First-principles data

When rhombohedral In3Al2P2Sb3 (#160) is calculated with optB88-vdW (remark: doubtful: it includes the strain energy of another functional's geometry), the energy of formation is -0.16 eV/atom.
When tetragonal CaPbSe2 (#123) is calculated with HSE06 (remark: doubtful: it includes the strain energy of another functional's geometry), the energy of formation is -1.40 eV/atom.
When trigonal Ba3TiSn2O9 (#164) is calculated with r²SCAN+D3(BJ)-ATM, the energy of formation is -2.83 eV/atom.
When orthorhombic Ba2MgCdGa6 (#21) is calculated with r2SCAN, the energy of formation is -0.45 eV/atom.